Formula	Method	Remark	Result
O substitutional at the Sn site of freestanding single-layer SnO	r2SCAN+rVV10	the same atoms are lower as another defect; depends on the cell's size; not checked against measurements	neutral formation energy from O2 gas and α-Sn 3.53 eV; defect formation energy in the neutral charge state, Sn-rich limit 6.17 eV; defect formation energy in the neutral charge state, O-rich limit 0.90 eV
the reaction HCHO* → HCO* + H* on Mo/N-terminated β-Mo2N(001)	harmonic transition-state theory on r2SCAN+rVV10//rev-vdW-DF2	the same calculation in rev-vdW-DF2 missed its lab check on barriers	lg(k_fwd/s⁻¹) at 200 °C 9.6; lg(k_fwd/s⁻¹) at 300 °C 10.2; lg(k_fwd/s⁻¹) at 400 °C 10.7; log10 of the site-normalized backward rate constant in s⁻¹ at unit coverages, 300 °C 8.2; reactive sticking coefficient at 300 °C (log10) 0.0